First-principles data

## RbK₂PdF₅ (P4/mbm)
r²SCAN shifted to the HSE06 gap results
zero-frequency electronic refractive index: 1.52
high-frequency relative permittivity: 2.30
real part of the complex refractive index at 589 nm: 1.53
long-wavelength refractive-index anisotropy: 0.024
optical birefringence at 589 nm: 0.026
νd: 60

## KOsBr₆ (R3̄m)
r²SCAN+rVV10 shifted to the HSE06 gap results
zero-frequency electronic refractive index: 2.52
high-frequency relative permittivity: 6.34
real part of the complex refractive index at 589 nm: 2.52
long-wavelength refractive-index anisotropy: 0.074
optical birefringence at 589 nm: 0.420
absorption threshold for vertical transitions at α = 1 μm⁻¹: 1.53 eV

## TiP2Se6 (R3)
r²SCAN+rVV10 shifted to the HSE06 gap results
zero-frequency electronic refractive index: 2.99
high-frequency relative permittivity: 8.95
real part of the complex refractive index at 589 nm: 4.00
long-wavelength refractive-index anisotropy: 0.388
optical birefringence at 589 nm: 0.691
absorption threshold for vertical transitions at α = 1 μm⁻¹: 2.00 eV

## FeV₂O₆ (P2₁/c)
r²SCAN+U shifted to the HSE06 gap results
zero-frequency electronic refractive index: 2.64
high-frequency relative permittivity: 6.98
real part of the complex refractive index at 589 nm: 2.98
long-wavelength refractive-index anisotropy: 0.276
optical birefringence at 589 nm: 0.486
absorption threshold for vertical transitions at α = 1 μm⁻¹: 2.30 eV

## ordered Hf₀.₈₇₅Ti₀.₁₂₅O₂ (P1̄)
r²SCAN shifted to the HSE06 gap results
zero-frequency electronic refractive index: 2.10
high-frequency relative permittivity: 4.42
real part of the complex refractive index at 589 nm: 2.14
long-wavelength refractive-index anisotropy: 0.071
optical birefringence at 589 nm: 0.078
νd: 40

## ordered Ba₀.₅Sr₀.₅MgF₄ (I4̄)
r²SCAN shifted to the HSE06 gap results
zero-frequency electronic refractive index: 1.43
high-frequency relative permittivity: 2.04
real part of the complex refractive index at 589 nm: 1.44
long-wavelength refractive-index anisotropy: 0.003
optical birefringence at 589 nm: 0.003
νd: 100

## CaScH5 (C2/c)
r²SCAN shifted to the HSE06 gap results
zero-frequency electronic refractive index: 2.10
high-frequency relative permittivity: 4.39
real part of the complex refractive index at 589 nm: 2.19
long-wavelength refractive-index anisotropy: 0.064
optical birefringence at 589 nm: 0.079
absorption threshold for vertical transitions at α = 1 μm⁻¹: 3.72 eV

## CsRbAu4P2 (I-4m2)
r²SCAN+rVV10 shifted to the HSE06 gap results
zero-frequency electronic refractive index: 3.02
high-frequency relative permittivity: 9.11
real part of the complex refractive index at 589 nm: 4.59
long-wavelength refractive-index anisotropy: 0.443
optical birefringence at 589 nm: 2.270
absorption threshold for vertical transitions at α = 1 μm⁻¹: 1.44 eV

## Cs4CaPu3O12 (Im-3m)
r²SCAN shifted to the HSE06 gap results
zero-frequency electronic refractive index: 2.34
high-frequency relative permittivity: 5.46
real part of the complex refractive index at 589 nm: 3.50
absorption threshold for vertical transitions at α = 1 μm⁻¹: 2.09 eV
theoretical energy difference ΔE (absorption onset minus band gap): 0.22 eV
absorption threshold for vertical transitions at α = 10 μm⁻¹: 2.12 eV

## RbZnInAs₂ (C2/m)
r²SCAN+rVV10 shifted to the HSE06 gap results
zero-frequency electronic refractive index: 3.01
high-frequency relative permittivity: 9.05
real part of the complex refractive index at 589 nm: 3.49
long-wavelength refractive-index anisotropy: 0.318
optical birefringence at 589 nm: 0.699
absorption threshold for vertical transitions at α = 1 μm⁻¹: 1.21 eV

## ordered Cs₁.₅Na₀.₅Re₃C₃N₃S₄ (Pmna)
r²SCAN shifted to the HSE06 gap results
zero-frequency electronic refractive index: 2.27
high-frequency relative permittivity: 5.14
real part of the complex refractive index at 589 nm: 2.40
long-wavelength refractive-index anisotropy: 0.033
optical birefringence at 589 nm: 0.036
νd: 12

## KTl₂LuF₆ (I4/m)
r²SCAN shifted to the HSE06 gap results
zero-frequency electronic refractive index: 1.66
high-frequency relative permittivity: 2.77
real part of the complex refractive index at 589 nm: 1.69
long-wavelength refractive-index anisotropy: 0.004
optical birefringence at 589 nm: 0.002
νd: 38

## LiBiAs2O7 (C2)
r²SCAN shifted to the HSE06 gap with spin–orbit coupling results
zero-frequency electronic refractive index: 1.95
high-frequency relative permittivity: 3.79
real part of the complex refractive index at 589 nm: 2.00
long-wavelength refractive-index anisotropy: 0.050
optical birefringence at 589 nm: 0.056
νd: 23

## K3ErY2Se6 (C2/m)
r²SCAN+rVV10 shifted to the HSE06 gap results
zero-frequency electronic refractive index: 2.26
high-frequency relative permittivity: 5.12
real part of the complex refractive index at 589 nm: 2.40
long-wavelength refractive-index anisotropy: 0.115
optical birefringence at 589 nm: 0.157
νd: 12

## Tl₃LaNp₂S₆ (C2/m)
r²SCAN+rVV10 shifted to the HSE06 gap results
zero-frequency electronic refractive index: 2.67
high-frequency relative permittivity: 7.11
real part of the complex refractive index at 589 nm: 3.10
long-wavelength refractive-index anisotropy: 0.173
optical birefringence at 589 nm: 0.586
absorption threshold for vertical transitions at α = 1 μm⁻¹: 2.30 eV

## YPSe₂S₂ (P1̄)
r²SCAN+rVV10 shifted to the HSE06 gap results
zero-frequency electronic refractive index: 2.38
high-frequency relative permittivity: 5.69
real part of the complex refractive index at 589 nm: 2.53
long-wavelength refractive-index anisotropy: 0.191
optical birefringence at 589 nm: 0.223
absorption threshold for vertical transitions at α = 1 μm⁻¹: 2.51 eV

## C₄H₁₂Cl₄N₂Pt (Cmce)
r²SCAN+rVV10 shifted to the HSE06 gap results
zero-frequency electronic refractive index: 1.76
high-frequency relative permittivity: 3.09
real part of the complex refractive index at 589 nm: 1.79
long-wavelength refractive-index anisotropy: 0.133
optical birefringence at 589 nm: 0.149
νd: 35

## MnIn₆Cl₈ (R3̄)
r²SCAN+U+rVV10 shifted to the HSE06 gap results
zero-frequency electronic refractive index: 2.24
high-frequency relative permittivity: 5.04
real part of the complex refractive index at 589 nm: 2.42
long-wavelength refractive-index anisotropy: 0.076
optical birefringence at 589 nm: 0.145
νd: 8.2

## NiCoV4O12 (P1)
r²SCAN+U shifted to the HSE06 gap results
zero-frequency electronic refractive index: 2.16
high-frequency relative permittivity: 4.66
real part of the complex refractive index at 589 nm: 2.27
long-wavelength refractive-index anisotropy: 0.150
optical birefringence at 589 nm: 0.169
νd: 14

## SrCa₂Cl₆ (P3̄1m)
r²SCAN+rVV10 shifted to the HSE06 gap results
zero-frequency electronic refractive index: 1.66
high-frequency relative permittivity: 2.74
real part of the complex refractive index at 589 nm: 1.68
long-wavelength refractive-index anisotropy: 0.018
optical birefringence at 589 nm: 0.019
νd: 46

## CsPrMo2O8 (Pccm)
r²SCAN shifted to the HSE06 gap results
zero-frequency electronic refractive index: 1.94
high-frequency relative permittivity: 3.76
real part of the complex refractive index at 589 nm: 1.98
long-wavelength refractive-index anisotropy: 0.032
optical birefringence at 589 nm: 0.034
νd: 31

## BaWN₃ (P2₁/c)
r²SCAN shifted to the HSE06 gap results
zero-frequency electronic refractive index: 2.69
high-frequency relative permittivity: 7.25
real part of the complex refractive index at 589 nm: 3.18
long-wavelength refractive-index anisotropy: 0.469
optical birefringence at 589 nm: 1.179
absorption threshold for vertical transitions at α = 1 μm⁻¹: 2.35 eV

## PbGdCuS₃ (Cmcm)
r²SCAN shifted to the HSE06 gap results
zero-frequency electronic refractive index: 2.84
high-frequency relative permittivity: 8.04
real part of the complex refractive index at 589 nm: 3.12
long-wavelength refractive-index anisotropy: 0.150
optical birefringence at 589 nm: 0.192
absorption threshold for vertical transitions at α = 1 μm⁻¹: 2.63 eV

## Mn₄B₂S₆O₂₅ (P3̄)
r²SCAN+U shifted to the HSE06 gap results
zero-frequency electronic refractive index: 1.63
high-frequency relative permittivity: 2.65
real part of the complex refractive index at 589 nm: 1.64
long-wavelength refractive-index anisotropy: 0.021
optical birefringence at 589 nm: 0.022
νd: 74